Calculated properties

1. LaYCo$_2$O$_6$ (Pmc2$_1$, No. 26): r2SCAN+U Co 3d orbital occupancy per atom 7.1, VBM-referenced center of mass of the occupied Co 3d partial DOS -2.25 eV, O 2p orbital occupancy per atom 4.9, VBM-referenced center of mass of the occupied O 2p partial DOS -2.52 eV
2. (C$_6$H$_{12}$N$_{10}$)Cl$_2$ (P-1, No. 2): r2SCAN+rVV10 C 2p orbital occupancy per atom 2.3, VBM-referenced center of mass of the occupied C 2p partial DOS -6.03 eV, H 1s orbital occupancy per atom 0.5, VBM-referenced center of mass of the occupied H 1s partial DOS -7.57 eV, N 2p orbital occupancy per atom 3.6, VBM-referenced center of mass of the occupied N 2p partial DOS -5.71 eV
3. Tl$_3$Y$_3$HfTe$_8$ (R-3m, No. 166): r2SCAN+rVV10 Tl 6s orbital occupancy per atom 1.9, VBM-referenced center of mass of the occupied Tl 6s partial DOS -5.31 eV, Tl 6p orbital occupancy per atom 1.0, Y 4d orbital occupancy per atom 1.9, Hf 5d orbital occupancy per atom 2.6, Te 5s orbital occupancy per atom 1.7
4. TlFe3F9 (Amm2): r2SCAN+U Tl 6s orbital occupancy per atom 1.9, VBM-referenced center of mass of the occupied Tl 6s partial DOS -4.33 eV, Tl 6p orbital occupancy per atom 0.4, VBM-referenced center of mass of the occupied Tl 6p partial DOS -5.18 eV, Fe 3d orbital occupancy per atom 5.7, VBM-referenced center of mass of the occupied Fe 3d partial DOS -6.46 eV